Calculations on a self-trapped hole in C2H8NNaO6P2 (space group P-1) with r²SCAN+rVV10 yield an energy gain upon self-trapping of 1.06 eV, an energy level above the valence band maximum of 2.76 eV and a lattice distortion energy of 1.70 eV.

Calculations on H in an interstitial position in BaMg5Bi4 intermetallic (space group P-3m1) with r²SCAN+rVV10 with HSE06 band edges yield an E(1+/1-) - E_VBM of 0.39 eV and an E_CBM - E(1+/1-) of 0.20 eV.

Calculations on the Se vacancy in monoclinic indium monoselenide (space group C2/m) with DD-RSH-CAM yield an E(2+/0) - E_VBM of 0.74 eV and an E_CBM - E(2+/0) of 0.94 eV.

Calculations on SnGeTe2 (space group R3m) with r²SCAN+rVV10 yield an exfoliation energy of 25.8 meV/Å^2, an energy cost per atom of exfoliating a layer of 98 meV per atom, an exfoliation energy for a more favorable stacking order of 31.9 meV/Å^2 and a vacuum level difference between the two sides of the monolayer of 0.99 eV.

Calculations on interstitial O in calcium oxide (CaO) with r²SCAN with HSE06 band edges yield an E(1+/0) - E_VBM of 0.50 eV, an E_CBM - E(1+/0) of 4.81 eV, an E(0/2-) - E_VBM of 3.45 eV and an E_CBM - E(0/2-) of 1.86 eV.

Calculations on the (0001) surface of 1T-tantalum disulfide (space group P-3m1) (outermost layer S, subsurface Ta) with r²SCAN+rVV10 yield a surface relaxation Δz of the outer S atoms (relative to the slab center, outward positive) of 0.02 Å.

Calculations on H in an interstitial position in cesium sodium erbium chloride (Cs2NaErCl6) (space group Fm-3m) with hybrid DFT (HSE06) (remark: 4f levels left out) yield an E(1+/1-) - E_VBM of 3.82 eV and an E_CBM - E(1+/1-) of 2.90 eV.

With DFT (r2SCAN), we obtain for the (110) surface of GdMn4Al8 intermetallic (space group I4/mmm) (outermost layer half a plane of Mn, subsurface 2 Al) a surface relaxation Δz of the outer Mn atoms (relative to the slab center, outward positive) of -0.04 Å.